{"formula": "LiNa2VSe4", "sg": "I-42m", "xc": "HSE06", "formation energy [eV/atom]": -0.97}
{"formula": "Zr7AlN2", "sg": "#225", "xc": "HSE06", "DOS near EF (about ±0.2 eV) [states/eV per atom]": 0.739, "modulus of rigidity (Hill average) [GPa]": 57.71, "VRH-averaged elastic modulus E [GPa]": 153.4, "elastic modulus C11 [GPa]": 228.1, "elastic modulus C12 [GPa]": 109.6, "elastic modulus C44 [GPa]": 56.71}
{"formula": "Zr2Ti2Ru3N7", "sg": "#160", "xc": "OFR2", "DOS near EF (about ±0.4 eV) [states/eV per atom]": 0.319}
{"formula": "VMoGe3As", "sg": "#8", "xc": "MACE-MPA-0 (machine-learned potential)", "remark": "without LO-TO splitting", "maximum zone-center phonon frequency (no LO-TO splitting) [cm⁻¹]": 227}